First-principles data

## bare (100) face of TiN, reaction Mo(PhEt)2 → C16H19Mo* + H* (by C-H scission, with the H going to the surface's N; Mo(PhEt)2 = bis(ethylbenzene)molybdenum), in-plane cell area 1.16 nm²
r²SCAN+rVV10 results
H–N bond length of the newly formed bond in the product: 1.04 Å

## β-Si3N4(0001) with 6.0 Si-H and 6.0 NH per nm², reaction aniline → NHPh* + H* (by N-H scission, opening one of the surface's Si-N bonds), 1.50 nm² cell
r²SCAN+rVV10 results
H–N bond length of the newly formed bond in the product: 1.01 Å
N–Si bond length of the newly formed bond in the product: 1.75 Å